DFT (PBEsol) predicts that a Li atom occupying an In lattice site in zinc-blende InP [#216] (charge state -2) has a Li self-force constant (same in all directions) of 3.8 eV/Å².

r2SCAN meta-GGA gives Li at an interstitial site in corundum-type Ga$_{2}$O$_{3}$ (charge state +1) an on-site spring constant k$_{min}$ of lithium in the most compliant direction of 3.6 eV/Å², a Li self-force constant in the principal direction of intermediate stiffness of 3.6 eV/Å² and an on-site IFC of Li (stiffest axis) of 13.7 eV/Å².

DFT (PBEsol) gives a Li atom occupying an Al lattice site in wurtzite AlN [#186] (charge state -2) an on-site spring constant k$_{min}$ of lithium in the most compliant direction of 5.3 eV/Å², a Li self-force constant in the principal direction of intermediate stiffness of 6.2 eV/Å² and an on-site IFC of Li (stiffest axis) of 6.2 eV/Å².

r2SCAN meta-GGA predicts that a Li atom occupying a Ga lattice site in rhombohedral ZnInGaO$_{4}$ [#160] (ordered model, q = -2) has an on-site spring constant k$_{min}$ of lithium in the most compliant direction of 2.9 eV/Å², a Li self-force constant in the principal direction of intermediate stiffness of 4.9 eV/Å² and an on-site IFC of Li (stiffest axis) of 4.9 eV/Å².

HSE06 hybrid DFT predicts that a Li atom occupying a Si lattice site in β-Si$_{3}$N$_{4}$ (charge state -3) (remark: its small supercell probably lowers the symmetry) has an on-site spring constant k$_{min}$ of lithium in the most compliant direction of 7.3 eV/Å², a Li self-force constant in the principal direction of intermediate stiffness of 8.4 eV/Å² and an on-site IFC of Li (stiffest axis) of 9.7 eV/Å².

HSE06 hybrid DFT predicts that Li at an interstitial site in Si-I (charge state +1) has a Li self-force constant (same in all directions) of 4.0 eV/Å².

r2SCAN meta-GGA gives Li on Si's site in 3C-SiC [F-43m] (neutral, 3 unpaired electrons) an on-site spring constant k$_{min}$ of lithium in the most compliant direction of 5.0 eV/Å², a Li self-force constant in the principal direction of intermediate stiffness of 5.2 eV/Å² and an on-site IFC of Li (stiffest axis) of 5.2 eV/Å².

DFT (PBEsol) gives a Li atom occupying a Ga lattice site in zinc-blende GaAs (charge state -2) (remark: from a small supercell, whose images affect the defect strongly) a Li self-force constant (same in all directions) of 4.7 eV/Å².

DFT (PBEsol) predicts that Li at an interstitial site in zincite (ZnO) (charge state +1) has an on-site spring constant k$_{min}$ of lithium in the most compliant direction of 4.1 eV/Å², a Li self-force constant in the principal direction of intermediate stiffness of 6.3 eV/Å² and an on-site IFC of Li (stiffest axis) of 6.4 eV/Å².

r2SCAN meta-GGA gives Li at an interstitial site in monoclinic HfO$_{2}$ (charge state +1) an on-site spring constant k$_{min}$ of lithium in the most compliant direction of 1.8 eV/Å², a Li self-force constant in the principal direction of intermediate stiffness of 7.0 eV/Å² and an on-site IFC of Li (stiffest axis) of 13.5 eV/Å².

DFT (PBEsol) predicts that Li at an interstitial site in cubic In$_{2}$O$_{3}$ (charge state +1) has an on-site spring constant k$_{min}$ of lithium in the most compliant direction of 3.7 eV/Å², a Li self-force constant in the principal direction of intermediate stiffness of 7.6 eV/Å² and an on-site IFC of Li (stiffest axis) of 9.5 eV/Å².

DFT (PBEsol) predicts that interstitial Li in zinc-blende BP [F-43m] (charge +1) has a Li self-force constant (same in all directions) of 10.0 eV/Å².